{"compound": "hexagonal Th2FrAs3", "space_group": "P-6m2", "method": "r²SCAN+rVV10", "lowest antisite pair formation energy [eV]": 4.76}
{"compound": "triclinic Mo16Mg8O55Te", "space_group": "P1", "method": "HSE06", "calculated band gap with SOC [eV]": 2.58, "mass density [g/cm^3]": 3.47, "formation energy with respect to competing phases [meV/atom]": 26}
{"compound": "CsVTeO6", "space_group": "Ima2", "system": "ion: Cu, by: interstitial, directions: 1", "method": "a search for hops corrected in HSE06 (with a learned potential, which alone relaxed some or all structures)", "HSE06-calculated migration energy Em of Cu_i along the easiest route [eV]": 0.29}
{"compound": "Sr2PtO4", "space_group": "Pbam", "method": "r2SCAN", "B0 [GPa]": 112}
{"compound": "orthorhombic Nb8Ba5KCsO26", "space_group": "Imm2", "method": "r2SCAN", "calculated energy band gap [eV]": 2.05}
{"compound": "Sb(TeO3)Cl", "space_group": "Pnma", "method": "r²SCAN+D4", "shear modulus [GPa]": 12, "Young's modulus E [GPa]": 32}
{"compound": "orthorhombic ordered Ga0.5Al0.5As", "space_group": "Pna21", "method": "HSE06", "total magnetic moment per atom [μ_B/atom]": 0.00}
{"compound": "GeAs", "space_group": "P63/m", "method": "r2SCAN", "volume per atom [A^3/atom]": 38.3}
{"compound": "CsSc24As20Te8", "space_group": "P3m1", "method": "r2SCAN", "mass density [g/cm^3]": 4.58, "formation energy with respect to competing phases [meV/atom]": 41, "cohesive energy [eV atom⁻¹]": 4.76, "density of states at the Fermi energy [per eV per atom]": 0.16}
{"compound": "CoCdGe", "space_group": "P4/nmm", "method": "r2SCAN", "volume per atom [A^3/atom]": 16.1}
{"compound": "Pb2TaS2", "space_group": "P63/mmc", "system": "(0001) surface", "method": "vdW-DF3-opt2", "work function [eV]": 3.36}
{"compound": "orthorhombic TaNaN2", "space_group": "Pmmn", "method": "r²SCAN+rVV10", "E_form [eV atom⁻¹]": -1.11}
{"compound": "orthorhombic Al2Ni3Si3", "space_group": "Pmmn", "system": "(102)-oriented surface, nonmagnetic calculation", "method": "r2SCAN", "work function [eV]": 4.82}
{"compound": "trigonal Mo3CuTe6", "space_group": "P3m1", "method": "r²SCAN+rVV10", "B0 [GPa]": 42}
{"compound": "tetragonal scheelite VBiO4", "system": "(101)-oriented surface", "method": "r2SCAN", "surface formation energy [J/m²]": 0.42}
{"compound": "trigonal BiMgCaI", "space_group": "P-3m1", "method": "r²SCAN+rVV10", "mass density [g/cm^3]": 4.87, "formation energy with respect to competing phases [meV/atom]": 13, "cohesive energy [eV atom⁻¹]": 3.12}
{"compound": "ZnGa2GeAs4", "space_group": "I-42m", "method": "a learned potential, on slabs that it relaxed and DFT didn't", "Wulff-averaged surface energy from slabs optimized by a machine learning interatomic potential without DFT relaxation [J/m²]": 0.91, "percentage area of the dominant form in the equilibrium habit, from slabs optimised with a machine-learned interatomic potential and not DFT [%]": 45, "equilibrium morphology flatness from MLFF-optimised slabs without DFT re-optimisation": 1, "equilibrium crystal shape (ECS) elongation from MLFF-relaxed slabs without DFT relaxation": 1.04, "equilibrium morphology sphericity (slabs optimised by ML potential, not by DFT)": 0.95}
{"compound": "monoclinic Ta2HfO7", "space_group": "Cm", "system": "helium at an interstitial site (He_i)", "method": "r2SCAN", "He binding energy (one added atom) [eV]": -0.09, "volume occupied by a single inserted He atom [Å3]": 0.4, "total magnetic moment of the cell with one extra He atom relative to the pristine cell [μB]": 0.00}
{"compound": "tetragonal RhNi4", "space_group": "I4/m", "system": "(121)-oriented surface", "method": "r2SCAN", "work function [eV]": 4.90}
{"compound": "CsSc4FeIrTe2", "space_group": "P4/mmm", "method": "PBEsol", "calculated energy band gap [eV]": 0.00}
{"compound": "orthorhombic NbBa2As3", "space_group": "Pnma", "system": "nonmagnetic calculation", "method": "r²SCAN+rVV10", "calculated energy band gap [eV]": 0.96}
{"compound": "cubic LaCs3H6", "space_group": "Fm-3m", "method": "HSE06", "calculated energy band gap [eV]": 3.10}
{"compound": "orthorhombic Ti2ZrCa3N6", "space_group": "Pmmn", "method": "r2SCAN", "shear modulus [GPa]": 41, "Young's modulus E [GPa]": 110}
{"compound": "Fe16SnSi15O48", "space_group": "P1", "method": "r²SCAN+U", "largest site-resolved magnetic moment [μB]": 3.50, "Js [T]": 0.00, "E(lowest non-FM order) − E(FM) [meV per magnetic atom]": -2}